Simulation summary

Task: estimate the r2SCAN molecular dynamics result for the recoil ejection of H from the surface of Si0.5Ge0.5(100)-(2×1), with one H on each dimer atom, then modified (added HCl: 3.3 per nm²) (kick along the outward normal to the H atom, which has 1 H-Ge bond to the surface and lies 2.10 Å below the highest atom, 1.22 nm² cell at 0 K, one trajectory after a recoil of 3.337 eV).
Answer: H kinetic energy perpendicular to the surface at 2.26 fs 2.31 eV, H kinetic energy perpendicular to the surface at 5.26 fs 1.00 eV, H kinetic energy perpendicular to the surface at 9.77 fs 0.45 eV, H kinetic energy perpendicular to the surface at 16.15 fs 0.23 eV and H kinetic energy perpendicular to the surface at 24.37 fs 0.14 eV

Task: estimate the r2SCAN molecular dynamics result for the recoil ejection of H from the surface of p(2×2)-reconstructed Si(100) slab (initially adsorbate-free, tilted dimers) with H added at a surface density of 10.2 nm⁻² (3.694 eV H recoil perpendicular to and away from the surface, outermost site, 1 H–Si surface bond, cell area 1.18 nm², 0 K, one run).
Answer: H kinetic energy perpendicular to the surface at 2.14 fs 2.60 eV, H kinetic energy perpendicular to the surface at 4.94 fs 1.19 eV, H kinetic energy perpendicular to the surface at 9.15 fs 0.52 eV and H kinetic energy perpendicular to the surface at 15.17 fs 0.25 eV